{"formula": "rhombohedral SrCmN2", "sg": "R-3m, no. 166", "xc": "r²SCAN", "nearest-neighbour distance d(Cm–N) [Å]": 2.43, "NN Sr–N separation [Å]": 2.70}